Calculated properties

We ran DFT (r2SCAN) on Sn2PbMg2Se2Te3 (space group Immm) (remark: doubtful: the cell and its end members may not have kept one structure) and found that its mixing energy relative to Pb$_3$Mg$_2$Se$_2$Te$_3$ and Sn$_3$Mg$_2$Se$_2$Te$_3$ in the Immm structure is 1.868 meV/atom.